Simulation summary

With PET-OMAD-S (machine-learned potential), we obtain for Pd3Sb2Se2 (C2/m) an elastic Debye temperature of 168.5 K.
Calculations on Bi2GaSbTe6 (Cm) with MACE-MPA-0 (machine-learned potential) yield an elastic Debye temperature of 108.2 K.
Calculations on Sc2TiSiO7 (Cm) with DFT-PBE yield an elastic Debye temperature of 593.7 K.
Calculations on Mg8S6SeTe (Cm) with SevenNet-l3i5+D3(BJ) (machine-learned potential) yield an elastic Debye temperature of 290.6 K.